Relaxed structures from a DFT study of these cases:
- HfCl4 adsorbed on a full inhibitor layer of aniline (bound by aniline → C6H6N* + ½ H2; 3.9 per nm²) on Mo(110), with half a layer of O in threefold hollows (2×1)
- the reaction [C6H6N]* + HfCl4 → Cl* + [C6H6N]HfCl3* at a full inhibitor layer of aniline (bound by aniline → C6H6N* + ½ H2; 3.9 per nm²) on Mo(110), with half a layer of O in threefold hollows (2×1)
- HfCl4 adsorbed on a full inhibitor layer of aniline (bound by aniline → C6H6N* + ½ H2; 3.9 per nm²), less one molecule per cell, on Mo(110), with half a layer of O in threefold hollows (2×1)
- the reaction HfCl4 → HfCl3* + Cl* at a full inhibitor layer of aniline (bound by aniline → C6H6N* + ½ H2; 3.9 per nm²), less one molecule per cell, on Mo(110), with half a layer of O in threefold hollows (2×1)
- the reaction [C6H6N]* + HfCl4 → Cl* + [C6H6N]HfCl3* at a full inhibitor layer of aniline (bound by aniline → C6H6N* + ½ H2; 3.9 per nm²), less one molecule per cell, on Mo(110), with half a layer of O in threefold hollows (2×1)

They can include metastable forms and reference structures, such as a clean host or a free molecule. Learned potentials proposed many of the starting structures, and made any amorphous part.

A slab (C42Cl4H42HfMo104N7O13), relaxed in r2SCAN+rVV10 with the first 52 atoms held:
213
Lattice="13.7045 0 0 -5.4097 13.2607 0 0 0 30" pbc="T T F"
Mo 2.164 0.51 6
Mo 9.016 0.51 6
Mo -0.361 1.53 6
Mo 6.492 1.53 6
Mo 3.967 2.55 6
Mo 10.819 2.55 6
Mo 1.443 3.57 6
Mo 8.295 3.57 6
Mo -1.082 4.59 6
Mo 5.77 4.59 6
Mo 3.246 5.61 6
Mo 10.098 5.61 6
Mo 0.721 6.63 6
Mo 7.573 6.63 6
Mo -1.803 7.65 6
Mo 5.049 7.65 6
Mo 2.525 8.671 6
Mo 9.377 8.671 6
Mo 0 9.691 6
Mo 6.852 9.691 6
Mo -2.525 10.711 6
Mo 4.328 10.711 6
Mo 1.803 11.731 6
Mo 8.655 11.731 6
Mo -0.721 12.751 6
Mo 6.131 12.751 6
Mo 0 0 8.223
Mo 6.852 0 8.223
Mo 4.328 1.02 8.223
Mo 11.18 1.02 8.223
Mo 1.803 2.04 8.223
Mo 8.655 2.04 8.223
Mo -0.721 3.06 8.223
Mo 6.131 3.06 8.223
Mo 3.606 4.08 8.223
Mo 10.459 4.08 8.223
Mo 1.082 5.1 8.223
Mo 7.934 5.1 8.223
Mo -1.443 6.12 8.223
Mo 5.41 6.12 8.223
Mo 2.885 7.14 8.223
Mo 9.737 7.14 8.223
Mo 0.361 8.161 8.223
Mo 7.213 8.161 8.223
Mo -2.164 9.181 8.223
Mo 4.688 9.181 8.223
Mo 2.164 10.201 8.223
Mo 9.016 10.201 8.223
Mo -0.361 11.221 8.223
Mo 6.492 11.221 8.223
Mo -2.885 12.241 8.223
Mo 3.967 12.241 8.223
Mo 2.199 0.519 10.423
Mo -0.364 1.532 10.444
Mo 3.996 2.567 10.448
Mo 10.855 2.56 10.423
Mo 8.289 3.572 10.443
Mo -1.052 4.601 10.446
Mo 5.809 4.604 10.417
Mo 3.24 5.618 10.442
Mo 0.759 6.632 10.427
Mo -1.804 7.647 10.446
Mo 9.412 8.669 10.422
Mo 6.849 9.683 10.441
Mo 4.359 10.714 10.426
Mo 1.8 11.736 10.43
Mo 9.025 0.513 10.467
Mo 6.484 1.548 10.467
Mo 1.437 3.563 10.488
Mo 10.092 5.604 10.488
Mo 7.604 6.641 10.45
Mo 5.039 7.651 10.492
Mo 2.549 8.682 10.454
Mo -0.013 9.693 10.495
Mo -2.502 10.72 10.472
Mo 8.669 11.731 10.47
Mo -0.716 12.757 10.476
Mo 6.137 12.762 10.463
Mo 3.793 4.055 12.538
Mo -1.258 6.081 12.544
Mo 7.401 8.117 12.545
Mo 8.82 2.001 12.574
Mo 2.339 10.176 12.553
Mo 9.006 10.202 12.642
Mo 3.974 12.251 12.636
Mo -5.254 13.225 12.589
Mo 11.266 1.063 12.731
Mo 1.764 2.07 12.657
Mo -0.754 3.038 12.74
Mo 6.209 3.066 12.749
Mo 10.434 4.097 12.655
Mo 7.903 5.059 12.733
Mo 5.38 6.135 12.663
Mo 2.844 7.1 12.747
Mo 0.335 8.166 12.664
Mo -2.218 9.133 12.743
Mo -0.234 11.185 12.737
Mo 6.444 11.176 12.72
Mo -2.81 12.293 12.723
Mo 1.394 13.239 12.738
Mo 4.287 1.005 12.755
Mo 1.149 5.125 12.778
Mo 9.798 7.15 12.777
Mo 4.755 9.197 12.781
O 8.485 0.428 13.793
O 3.369 2.552 13.791
O -1.677 4.561 13.807
O 6.98 6.587 13.804
O 1.941 8.641 13.808
O -3.133 10.637 13.834
O 8.102 11.628 13.797
O 5.535 12.665 13.828
O 5.918 1.438 13.902
O 0.897 3.432 13.88
O 9.548 5.456 13.873
O 4.499 7.505 13.876
O -0.574 9.534 13.866
N 12.318 1.809 14.44
N 1.092 11.815 14.372
N 7.292 3.832 14.45
N 2.188 5.916 14.481
N -2.904 7.939 14.501
N 5.84 9.98 14.458
H 2.039 11.406 14.456
N -1.89 13.127 14.465
H 8.185 3.432 14.746
H 6.708 9.527 14.75
H -0.501 1.403 14.758
H 3.061 5.496 14.801
H -2.022 7.561 14.849
H -1.068 12.684 14.874
H 4.694 3.685 15.177
H -0.403 5.684 15.193
H 9.863 1.146 15.349
H 8.291 7.386 15.345
H -4.366 12.455 15.287
H 3.376 9.557 15.498
C 2.792 0.409 15.574
C 11.659 2.304 15.61
C 6.687 4.364 15.621
C 1.553 6.478 15.623
C 10.109 8.522 15.594
C 5.275 10.564 15.634
H 7.047 0.736 15.834
C 0.184 6.322 15.843
C 0.747 12.048 15.757
C 10.363 1.904 15.937
C 5.314 4.264 15.85
C 8.781 8.189 15.881
C -3.917 13.253 15.864
H -0.056 10.087 15.992
H 7.056 11.674 16.04
H -1.939 9.758 16.124
C 3.978 10.272 16.05
H 4.416 1.663 16.18
H -0.351 3.477 16.197
C 3.408 1.344 16.407
H 8.558 5.074 16.403
H 3.377 7.313 16.384
C -2.954 9.489 16.371
C 6.059 11.438 16.393
C 1.131 13.226 16.4
C 12.342 3.184 16.453
C 0.137 11.03 16.488
C 7.489 5.001 16.573
C 2.313 7.189 16.557
C 8.099 8.849 16.896
C 0.809 0.532 16.951
C 4.746 4.832 16.987
C -0.42 6.891 16.961
C 9.745 2.415 17.076
H 3.678 4.741 17.149
H -1.481 6.743 17.126
H 7.068 8.587 17.106
H 13.501 0.206 17.161
C 3.479 10.848 17.218
H 8.741 2.09 17.326
C -3.634 10.161 17.369
C 2.732 1.857 17.504
H 2.476 10.607 17.543
C 5.554 12.009 17.549
C 11.721 3.681 17.589
C 8.734 9.847 17.642
C 6.916 5.552 17.709
C 1.71 7.735 17.68
C 6.264 0.134 17.75
C 1.424 1.467 17.774
C -0.152 11.216 17.835
C 10.415 3.31 17.9
C 5.541 5.489 17.917
C 0.338 7.598 17.884
H -3.142 10.961 17.908
C 4.259 11.718 17.967
H 3.231 2.571 18.148
H 6.163 12.699 18.124
H 6.553 1.058 18.241
H -1.447 4.37 18.232
H 8.15 10.476 18.311
H 7.553 6.042 18.436
H 2.316 8.276 18.397
H -0.633 10.42 18.393
C 0.199 12.402 18.469
H 0.89 1.882 18.621
H 9.93 3.712 18.782
H 5.101 5.934 18.801
H -0.132 8.014 18.768
H 3.86 12.165 18.869
Cl 10.226 7.012 18.974
H -0.03 12.547 19.518
Cl 6.676 8.628 19.975
Hf 9.002 8.622 20.144
Cl -3.715 10.665 20.672
Cl 9.167 7.629 22.225

A slab (C42H42Mo104N7O13), relaxed in r2SCAN+rVV10 with the first 52 atoms held:
208
Lattice="13.7045 0 0 -5.4097 13.2607 0 0 0 27.5" pbc="T T F"
Mo 2.164 0.51 6
Mo 9.016 0.51 6
Mo -0.361 1.53 6
Mo 6.492 1.53 6
Mo 3.967 2.55 6
Mo 10.819 2.55 6
Mo 1.443 3.57 6
Mo 8.295 3.57 6
Mo -1.082 4.59 6
Mo 5.77 4.59 6
Mo 3.246 5.61 6
Mo 10.098 5.61 6
Mo 0.721 6.63 6
Mo 7.573 6.63 6
Mo -1.803 7.65 6
Mo 5.049 7.65 6
Mo 2.525 8.671 6
Mo 9.377 8.671 6
Mo 0 9.691 6
Mo 6.852 9.691 6
Mo -2.525 10.711 6
Mo 4.328 10.711 6
Mo 1.803 11.731 6
Mo 8.655 11.731 6
Mo -0.721 12.751 6
Mo 6.131 12.751 6
Mo 0 0 8.223
Mo 6.852 0 8.223
Mo 4.328 1.02 8.223
Mo 11.18 1.02 8.223
Mo 1.803 2.04 8.223
Mo 8.655 2.04 8.223
Mo -0.721 3.06 8.223
Mo 6.131 3.06 8.223
Mo 3.606 4.08 8.223
Mo 10.459 4.08 8.223
Mo 1.082 5.1 8.223
Mo 7.934 5.1 8.223
Mo -1.443 6.12 8.223
Mo 5.41 6.12 8.223
Mo 2.885 7.14 8.223
Mo 9.737 7.14 8.223
Mo 0.361 8.161 8.223
Mo 7.213 8.161 8.223
Mo -2.164 9.181 8.223
Mo 4.688 9.181 8.223
Mo 2.164 10.201 8.223
Mo 9.016 10.201 8.223
Mo -0.361 11.221 8.223
Mo 6.492 11.221 8.223
Mo -2.885 12.241 8.223
Mo 3.967 12.241 8.223
Mo 2.199 0.519 10.423
Mo -0.363 1.532 10.444
Mo 3.996 2.567 10.447
Mo 10.856 2.56 10.423
Mo 8.289 3.572 10.443
Mo -1.052 4.601 10.447
Mo 5.809 4.605 10.416
Mo 3.238 5.619 10.442
Mo 0.758 6.633 10.427
Mo 7.604 6.641 10.449
Mo -1.805 7.648 10.447
Mo 9.413 8.67 10.424
Mo 6.85 9.683 10.442
Mo 4.36 10.713 10.427
Mo 1.8 11.736 10.429
Mo 9.026 0.513 10.466
Mo 6.484 1.549 10.466
Mo 1.436 3.563 10.487
Mo 10.092 5.605 10.487
Mo 5.038 7.651 10.492
Mo 2.549 8.682 10.454
Mo -0.013 9.694 10.495
Mo -2.501 10.721 10.472
Mo 8.669 11.731 10.47
Mo -0.715 12.757 10.476
Mo 6.137 12.762 10.464
Mo 3.792 4.055 12.536
Mo -1.259 6.082 12.546
Mo 7.401 8.117 12.545
Mo 2.339 10.176 12.55
Mo 8.822 2.001 12.572
Mo 9.007 10.203 12.646
Mo 3.974 12.25 12.637
Mo -5.254 13.226 12.588
Mo 11.266 1.061 12.73
Mo 1.765 2.072 12.656
Mo -0.753 3.037 12.74
Mo 6.208 3.067 12.748
Mo 10.435 4.098 12.655
Mo 7.903 5.059 12.731
Mo 5.377 6.133 12.661
Mo 2.841 7.098 12.749
Mo 0.333 8.169 12.665
Mo -2.218 9.136 12.747
Mo -0.234 11.186 12.738
Mo 6.444 11.174 12.722
Mo -2.811 12.294 12.722
Mo 1.397 13.242 12.736
Mo 4.288 1.007 12.754
Mo 1.145 5.126 12.779
Mo 9.798 7.154 12.778
Mo 4.756 9.194 12.784
O 8.487 0.43 13.794
O 3.371 2.555 13.791
O -1.676 4.56 13.811
O 6.975 6.581 13.8
O 1.942 8.644 13.808
O -3.133 10.64 13.836
O 8.102 11.632 13.797
O 5.534 12.664 13.83
O 5.918 1.44 13.9
O 0.897 3.432 13.88
O 9.549 5.456 13.872
O 4.497 7.503 13.877
O -0.571 9.535 13.869
N 12.324 1.801 14.439
N 7.295 3.827 14.449
N 1.086 11.828 14.374
N 2.173 5.919 14.488
N -2.905 7.954 14.489
N 5.845 9.971 14.462
H 2.028 11.412 14.462
N -1.888 13.127 14.461
H -0.494 1.393 14.75
H 8.19 3.423 14.733
H 3.042 5.491 14.807
H -2.041 7.546 14.845
H 6.713 9.519 14.758
H -1.071 12.676 14.87
H 4.698 3.729 15.195
H -0.415 5.692 15.229
H 8.296 7.336 15.305
H -4.346 12.426 15.31
H 9.875 1.134 15.362
H 3.363 9.6 15.475
C 2.796 0.408 15.572
C 11.674 2.289 15.615
C 6.71 4.357 15.63
C 1.546 6.488 15.631
C 10.083 8.505 15.597
C 5.284 10.56 15.635
H 7.087 0.744 15.825
C 0.741 12.077 15.755
C 5.337 4.283 15.872
C 0.179 6.334 15.869
C 8.768 8.127 15.872
C -3.904 13.236 15.875
C 10.382 1.885 15.954
H -0.124 10.144 15.99
C 3.973 10.302 16.033
H 7.093 11.612 16.076
H 4.41 1.686 16.155
H -0.332 3.462 16.189
H -2.001 9.764 16.181
C 3.406 1.359 16.39
H 8.6 5.029 16.389
H 3.378 7.335 16.356
C -3.007 9.454 16.416
C 6.081 11.411 16.408
C 1.151 13.25 16.393
C 12.365 3.164 16.456
C 2.318 7.211 16.546
C 0.1 11.079 16.487
C 7.534 4.969 16.579
C 8.072 8.719 16.925
C 0.82 0.523 16.957
C 4.796 4.849 17.022
C -0.411 6.92 16.987
C 9.779 2.382 17.106
H 7.051 8.412 17.122
H 13.518 0.185 17.176
H 3.727 4.784 17.193
H -1.473 6.781 17.162
C 3.471 10.895 17.192
H 8.778 2.053 17.364
C 2.727 1.881 17.482
C -3.701 10.036 17.466
H 2.457 10.68 17.502
C 11.759 3.647 17.607
C 5.572 11.999 17.553
C 6.285 0.17 17.742
C 6.989 5.521 17.728
C 1.727 7.776 17.666
C 8.683 9.679 17.72
C 1.425 1.479 17.761
C -0.183 11.276 17.834
C 10.459 3.268 17.932
C 0.358 7.644 17.887
C 4.261 11.748 17.948
C 5.615 5.478 17.951
H 3.22 2.612 18.112
H -3.216 10.8 18.064
H 6.191 12.672 18.136
H 6.593 1.09 18.229
H -1.399 4.33 18.247
H 7.642 6.006 18.444
H 2.341 8.335 18.364
H -0.687 10.495 18.39
H 8.132 10.15 18.526
C 0.198 12.455 18.464
H 0.887 1.904 18.6
H 9.983 3.654 18.826
H 5.189 5.921 18.843
H -0.1 8.086 18.764
H 3.857 12.214 18.839
H -0.027 12.61 19.512

A slab (C42Cl4H42HfMo104N7O13), relaxed in r2SCAN+rVV10 with the first 52 atoms held:
213
Lattice="13.7045 0 0 -5.4097 13.2607 0 0 0 30" pbc="T T F"
Mo 2.164 0.51 6
Mo 9.016 0.51 6
Mo -0.361 1.53 6
Mo 6.492 1.53 6
Mo 3.967 2.55 6
Mo 10.819 2.55 6
Mo 1.443 3.57 6
Mo 8.295 3.57 6
Mo -1.082 4.59 6
Mo 5.77 4.59 6
Mo 3.246 5.61 6
Mo 10.098 5.61 6
Mo 0.721 6.63 6
Mo 7.573 6.63 6
Mo -1.803 7.65 6
Mo 5.049 7.65 6
Mo 2.525 8.671 6
Mo 9.377 8.671 6
Mo 0 9.691 6
Mo 6.852 9.691 6
Mo -2.525 10.711 6
Mo 4.328 10.711 6
Mo 1.803 11.731 6
Mo 8.655 11.731 6
Mo -0.721 12.751 6
Mo 6.131 12.751 6
Mo 0 0 8.223
Mo 6.852 0 8.223
Mo 4.328 1.02 8.223
Mo 11.18 1.02 8.223
Mo 1.803 2.04 8.223
Mo 8.655 2.04 8.223
Mo -0.721 3.06 8.223
Mo 6.131 3.06 8.223
Mo 3.606 4.08 8.223
Mo 10.459 4.08 8.223
Mo 1.082 5.1 8.223
Mo 7.934 5.1 8.223
Mo -1.443 6.12 8.223
Mo 5.41 6.12 8.223
Mo 2.885 7.14 8.223
Mo 9.737 7.14 8.223
Mo 0.361 8.161 8.223
Mo 7.213 8.161 8.223
Mo -2.164 9.181 8.223
Mo 4.688 9.181 8.223
Mo 2.164 10.201 8.223
Mo 9.016 10.201 8.223
Mo -0.361 11.221 8.223
Mo 6.492 11.221 8.223
Mo -2.885 12.241 8.223
Mo 3.967 12.241 8.223
Mo 2.189 0.514 10.439
Mo -0.353 1.518 10.434
Mo 10.828 2.542 10.441
Mo 4 2.571 10.45
Mo 5.809 4.604 10.411
Mo 3.238 5.634 10.43
Mo 0.755 6.635 10.426
Mo -1.808 7.633 10.441
Mo 2.548 8.688 10.436
Mo 9.423 8.657 10.417
Mo 6.862 9.692 10.435
Mo 4.369 10.716 10.411
Mo 1.795 11.741 10.41
Mo 9.03 0.511 10.461
Mo 6.494 1.554 10.466
Mo 1.45 3.567 10.47
Mo 8.294 3.579 10.469
Mo -1.069 4.581 10.461
Mo 10.081 5.607 10.509
Mo 7.609 6.634 10.469
Mo 5.046 7.657 10.481
Mo -0.019 9.697 10.484
Mo -2.504 10.721 10.461
Mo 8.677 11.713 10.462
Mo -0.727 12.763 10.478
Mo 6.171 12.767 10.49
Mo 3.787 4.12 12.521
Mo 7.422 8.143 12.544
Mo 2.339 10.184 12.53
Mo 8.748 1.981 12.615
Mo 1.813 2.095 12.617
Mo -0.704 3.115 12.609
Mo -1.277 6.088 12.551
Mo 5.396 6.163 12.648
Mo 0.349 8.16 12.642
Mo 9.033 10.226 12.632
Mo 3.984 12.26 12.594
Mo 0.144 0.037 12.728
Mo 11.347 1.051 12.746
Mo 6.197 3.097 12.731
Mo 10.455 4.065 12.705
Mo -2.209 9.115 12.727
Mo 4.757 9.211 12.728
Mo -0.253 11.174 12.711
Mo 6.468 11.191 12.746
Mo -2.824 12.317 12.74
Mo 1.392 13.204 12.719
Mo 4.296 0.994 12.782
Mo 7.874 5.019 12.781
Mo 1.163 5.167 12.78
Mo 2.849 7.1 12.754
Mo 9.791 7.163 12.812
O 8.443 0.333 13.789
O 3.43 2.613 13.75
O 0.884 3.42 13.834
O -1.615 4.527 13.793
O 7.019 6.618 13.798
O 4.516 7.544 13.842
O 1.955 8.66 13.772
O -0.565 9.51 13.832
O -3.08 10.636 13.824
O 8.151 11.584 13.827
O 5.506 12.647 13.824
O 5.967 1.443 13.872
O 9.442 5.459 14.077
N 1.065 11.749 14.334
N 12.896 1.053 14.416
N 5.883 9.883 14.427
H 2.015 11.344 14.397
H -0.276 1.917 14.538
N 2.218 5.915 14.473
N -2.794 7.923 14.482
N -1.907 13.151 14.5
H 6.712 9.321 14.62
Cl 9.971 2.525 14.734
H -1.975 7.353 14.699
N 7.082 3.907 14.769
H 3.031 5.365 14.766
H -1.171 12.536 14.846
H 7.39 2.946 14.937
H 8.653 9.305 15.065
H 3.973 11.668 15.346
H 2.449 2.286 15.422
H 5.743 6.222 15.41
C 2.721 0.164 15.683
C 5.944 4.088 15.651
C 1.558 6.259 15.714
C -3.206 8.446 15.73
C 5.196 9.917 15.671
C 0.746 11.935 15.736
H 7.129 11.89 15.683
C 12.51 0.77 15.769
H 7.223 0.525 15.851
H 0.7 4.305 15.895
C 5.378 5.339 15.905
H 2.359 8.251 15.858
C 9.302 9.134 15.917
H -0.248 10.045 15.941
C 2.259 1.432 16.045
Hf 8.908 4.775 16.01
C 4.209 10.846 16.011
H 5.878 2.009 16.159
H 12.444 2.874 16.194
C 1.773 7.486 16.346
H -2.601 11.361 16.281
C 6.933 12.754 16.296
C 5.481 2.987 16.375
C 0.851 5.259 16.385
H 6.327 8.225 16.356
C 1.226 13.063 16.402
C 0.088 10.937 16.454
C 12.306 1.878 16.6
C 5.563 8.95 16.615
C -2.905 12.36 16.567
Cl 11.117 5.079 16.722
H -1.424 7.734 16.704
C -2.37 8.249 16.835
C 4.418 5.478 16.902
H 4.022 6.464 17.104
C 8.928 9.579 17.173
C 1.645 1.63 17.275
Cl 7.996 6.47 17.295
H 7.995 10.115 17.292
C 3.62 10.795 17.27
C 4.543 3.137 17.379
H 1.325 2.631 17.54
H 2.884 11.541 17.536
Cl 8.494 3.009 17.556
C 1.284 7.696 17.631
C 6.534 12.604 17.618
C 4.004 4.388 17.655
C 0.396 5.468 17.68
C -0.121 11.097 17.819
C -3.483 12.583 17.807
C 0.993 13.223 17.761
C 11.889 1.722 17.909
H 4.233 2.265 17.941
C 4.981 8.914 17.871
H 6.392 11.604 18.015
C -2.767 8.653 18.099
H 1.467 8.651 18.107
C 1.497 0.589 18.176
H -0.131 4.673 18.194
C 3.999 9.841 18.204
H 6.775 0.85 18.259
C 0.607 6.689 18.308
C 9.726 9.311 18.278
C 11.698 0.446 18.426
H 3.271 4.516 18.442
H -0.65 10.323 18.361
H 11.694 2.601 18.514
H -3.603 11.751 18.486
C 0.314 12.241 18.474
H 5.301 8.16 18.581
H -2.13 8.436 18.949
H 1.036 0.755 19.141
H 3.543 9.829 19.187
H 0.25 6.851 19.319
H 9.406 9.614 19.268
H 11.36 0.311 19.447
H 0.131 12.365 19.534

A slab (C42Cl4H42HfMo104N7O13), relaxed in r2SCAN+rVV10 with the first 52 atoms held:
213
Lattice="13.7045 0 0 -5.4097 13.2607 0 0 0 30" pbc="T T F"
Mo 2.164 0.51 6
Mo 9.016 0.51 6
Mo -0.361 1.53 6
Mo 6.492 1.53 6
Mo 3.967 2.55 6
Mo 10.819 2.55 6
Mo 1.443 3.57 6
Mo 8.295 3.57 6
Mo -1.082 4.59 6
Mo 5.77 4.59 6
Mo 3.246 5.61 6
Mo 10.098 5.61 6
Mo 0.721 6.63 6
Mo 7.573 6.63 6
Mo -1.803 7.65 6
Mo 5.049 7.65 6
Mo 2.525 8.671 6
Mo 9.377 8.671 6
Mo 0 9.691 6
Mo 6.852 9.691 6
Mo -2.525 10.711 6
Mo 4.328 10.711 6
Mo 1.803 11.731 6
Mo 8.655 11.731 6
Mo -0.721 12.751 6
Mo 6.131 12.751 6
Mo 0 0 8.223
Mo 6.852 0 8.223
Mo 4.328 1.02 8.223
Mo 11.18 1.02 8.223
Mo 1.803 2.04 8.223
Mo 8.655 2.04 8.223
Mo -0.721 3.06 8.223
Mo 6.131 3.06 8.223
Mo 3.606 4.08 8.223
Mo 10.459 4.08 8.223
Mo 1.082 5.1 8.223
Mo 7.934 5.1 8.223
Mo -1.443 6.12 8.223
Mo 5.41 6.12 8.223
Mo 2.885 7.14 8.223
Mo 9.737 7.14 8.223
Mo 0.361 8.161 8.223
Mo 7.213 8.161 8.223
Mo -2.164 9.181 8.223
Mo 4.688 9.181 8.223
Mo 2.164 10.201 8.223
Mo 9.016 10.201 8.223
Mo -0.361 11.221 8.223
Mo 6.492 11.221 8.223
Mo -2.885 12.241 8.223
Mo 3.967 12.241 8.223
Mo 2.185 0.508 10.445
Mo -0.355 1.513 10.446
Mo 10.838 2.544 10.437
Mo 3.991 2.568 10.444
Mo 5.819 4.594 10.423
Mo 3.255 5.618 10.435
Mo 0.756 6.633 10.448
Mo -1.798 7.634 10.433
Mo 2.55 8.678 10.44
Mo 9.402 8.653 10.396
Mo 6.858 9.695 10.438
Mo 4.348 10.711 10.437
Mo 1.816 11.73 10.401
Mo -0.744 12.752 10.443
Mo 9.054 0.516 10.458
Mo 6.489 1.535 10.478
Mo 1.45 3.577 10.486
Mo 8.293 3.58 10.467
Mo -1.06 4.58 10.454
Mo 10.095 5.606 10.495
Mo 7.616 6.645 10.468
Mo 5.045 7.652 10.478
Mo 0.023 9.701 10.474
Mo -2.514 10.704 10.471
Mo 8.67 11.709 10.469
Mo 6.169 12.759 10.476
Mo 7.428 8.162 12.543
Mo 6.795 0.032 12.592
Mo 8.766 1.988 12.588
Mo 1.798 2.105 12.628
Mo -0.714 3.193 12.609
Mo 3.806 4.095 12.557
Mo -1.331 6.108 12.551
Mo 5.452 6.178 12.631
Mo 0.388 8.166 12.644
Mo -2.214 9.234 12.606
Mo 9.002 10.231 12.644
Mo -0.209 11.224 12.642
Mo 3.983 12.281 12.591
Mo 0.148 0.027 12.749
Mo 4.295 0.998 12.747
Mo 10.445 4.043 12.692
Mo 2.907 7.128 12.734
Mo 4.763 9.23 12.732
Mo 2.318 10.234 12.708
Mo 11.376 1.06 12.795
Mo 6.206 3.106 12.764
Mo 1.247 5.142 12.797
Mo 7.916 5.08 12.808
Mo 9.85 7.219 12.803
Mo 6.456 11.222 12.758
Mo -2.807 12.308 12.753
O 8.372 0.319 13.773
O 3.387 2.547 13.783
O 7.028 6.646 13.819
O 4.562 7.544 13.837
O 2.002 8.591 13.837
O -0.644 9.567 13.766
O -3.102 10.595 13.833
O 5.495 12.652 13.848
O 5.949 1.427 13.864
O 0.842 3.411 13.858
O 8.141 11.59 13.86
O -1.742 4.509 14.013
O 9.546 5.513 14.015
N 1.255 11.329 14.344
N 12.96 1.043 14.446
H 3.604 5.246 14.399
N 2.642 5.64 14.362
N 5.864 9.919 14.438
N -1.786 13.089 14.446
H -0.232 1.92 14.516
N 7.248 3.855 14.487
H 1.854 12.15 14.463
Cl 10.136 2.282 14.611
H 8.062 3.294 14.723
Cl -0.157 6.669 14.663
H 6.704 9.38 14.657
H -0.972 12.548 14.749
N -3.051 7.768 14.884
H -2.193 8.322 14.917
H 4.018 11.784 15.322
H 5.583 5.887 15.385
Hf 11.081 5.698 15.468
C 3.028 0.261 15.685
C 6.586 4.004 15.738
H 0.702 8.997 15.693
C 5.148 9.981 15.67
C 0.767 11.141 15.682
H -3.848 11.95 15.721
H 6.869 11.953 15.7
C 12.621 0.804 15.809
C 2.321 5.724 15.773
H 8.371 6.64 15.797
H 4.402 1.891 15.94
H 1.907 3.625 15.922
H 2.752 7.822 15.926
H 6.198 0.009 16.015
C 9.852 8.211 15.978
C 4.218 10.968 16
C 5.767 5.08 16.082
H -0.743 2.882 16.268
H 6.128 8.201 16.342
C 0.511 9.896 16.254
C -3.406 12.776 16.265
C 6.854 12.825 16.331
C 3.599 1.322 16.389
H 7.473 2.174 16.431
C 8.769 7.44 16.41
H -2.579 9.89 16.412
C 1.958 4.564 16.456
C 2.437 6.932 16.455
C 0.58 12.296 16.453
C 5.436 8.988 16.613
C 12.66 1.915 16.665
C 6.837 3.012 16.698
C -3.418 9.293 16.753
Cl 9.788 4.312 16.906
C 3.629 10.972 17.26
C 5.249 5.171 17.372
Cl -1.482 6.362 17.476
H 2.933 11.761 17.512
H 4.617 6.014 17.622
C 0.047 9.817 17.561
C -3.829 13.073 17.555
C 3.155 1.619 17.669
C 8.201 7.692 17.656
C 6.514 12.713 17.673
C 1.672 4.625 17.812
C 2.14 6.98 17.813
C 0.118 12.208 17.759
C 4.859 9.009 17.871
C 12.315 1.798 18
C 6.326 3.118 17.979
H 7.401 7.047 18.002
H -0.163 8.84 17.979
C 9.683 9.555 17.969
H -4.624 12.49 17.998
H 6.241 11.738 18.061
H 3.607 2.446 18.201
C 3.949 10.007 18.204
C 2.153 0.86 18.261
H 1.374 3.72 18.329
C 5.533 4.207 18.327
H 2.214 7.927 18.331
C -0.16 10.967 18.317
H -0.045 13.117 18.326
C 8.651 8.743 18.438
C 11.934 0.561 18.511
C 1.755 5.833 18.494
H 12.327 2.68 18.63
H 5.115 8.237 18.588
H -3.661 10.384 18.566
H 6.557 2.35 18.709
H 3.494 10.035 19.187
H 1.811 1.088 19.264
H 5.132 4.299 19.329
H -0.534 10.894 19.331
H 8.203 8.934 19.405
H 1.506 5.883 19.548
H 11.654 0.462 19.553
